formula  method  remark  (−/2−) thermodynamic transition level above the valence band edge [eV]  (−/2−) thermodynamic transition level below the conduction band edge [eV]  (-1/-2) transition level referenced to vacuum [eV]
Pt_ads on free-standing monolayer penta-PdSe₂  r²SCAN+rVV10  such values missed their lab check  2.35  -0.74  -3.26